First-principles data

When CCHCO on the (111) surface of rhodium is calculated with rev-vdW-DF2, the shortest bond from adsorbate C to surface Rh is 1.94 Å, the shortest bond from adsorbate O to surface Rh is 2.15 Å, the longest C-C bond length within the adsorbate is 1.46 Å, the C-H bond length within the adsorbate is 1.10 Å and the C-O bond length within the adsorbate is 1.28 Å.